* Hf2V2S4Te3Se, sheet: DFT (PBEsol) density of states within about 0.4 eV of the Fermi energy 0.584 states/eV per atom, spin polarization around the Fermi energy 54.17 %, highest spin moment of any atom 1.117 μB, enthalpy of mixing from the two-dimensional end members HfVS2Te2 and HfVS2Se2 of the same structure type -3.196 meV/atom